Calculated properties

We ran r2SCAN on NaCa2Cu6Ge6 (sodium calcium copper germanide) in I4/mmm, No. 139 and found that its r2SCAN square-wire resistivity ρ (w = 8 nm, T = 300 K) is 21.1 μΩ-cm.
When ZrTaWTc3 intermetallic in P3m1, No. 156 is calculated with r2SCAN, the r2SCAN square-wire resistivity ρ (w = 8 nm, T = 300 K) is 18.3 μΩ-cm.
When PtTe (platinum telluride) in R-3m, No. 166 is calculated with r2SCAN, the r2SCAN square-wire resistivity ρ (w = 8 nm, T = 300 K) is 29.3 μΩ-cm.
We ran r2SCAN on BaSn3 intermetallic in P63/mmc, No. 194 and found that its r2SCAN square-wire resistivity ρ (w = 8 nm, T = 300 K) is 20.7 μΩ-cm.